Simulation summary

formula	symmetry	system	method	min. optical phonon freq. at Γ (imag. as negative) [cm-1]
monoclinic ordered Sn0.125Si0.875	Pm, #6	-0.75% biaxial strain in the (100) plane	GFN1-xTB (tight binding)	40.21